DFT results

| crystal | space group | case | theory | result |
|---|---|---|---|---|
| W3ReS4Se4 | P3m1, No. 156 | P = 4 GPa | PBE+D3(BJ) | lattice constant a 3.162 Å; lattice constant c 24.05 Å; density 9.428 g/cm³; mean distance to the nearest neighbour 2.444 Å; mean distance from the W site to its 6 nearest neighbours 2.457 Å |
| ordered InSe$_{0.5}$S$_{0.5}$ | No. 164 | - | LAK | hole mass (harmonic mean over directions) 0.320 m_e |